polar o-phase (Pca21) HfO2 (111) film with 6 layers of metal ions and vacuum on both sides, polar axis c, with 1 × (OH⁻ added on the positive face and H⁺ added on the negative face), doped with 1 Ti for Hf per 45 Å² cell, dopants in the outermost cation layer at the polarization's positive face
functional: r2SCAN on r2SCAN+rVV10 geometries
remark: the same calculation in r2SCAN+rVV10 missed its lab check
segregation energy from the film's middle (negative if favorable): -0.382 eV per Ti

a free-standing (111) film of 6 cation layers cut from polar orthorhombic (Pca21) ZrO2, polar axis c, with 1 × (OH⁻ added on the positive face and H⁺ added on the negative face), doped with 1 Ti for Zr per 46 Å² cell, dopants in the outermost cation layer at the polarization's negative face
functional: PBEsol on r2SCAN+rVV10 geometries
remark: the same calculation in r2SCAN+rVV10 missed its lab check
segregation energy from the film's middle (negative if favorable): -0.228 eV per Ti